Computed values

orthorhombic Zn<sub>2</sub>HfTiN<sub>4</sub> [Pmc2<sub>1</sub>, No. 26]
functional: HSE06+D3
net magnetization: 0.0 μB per atom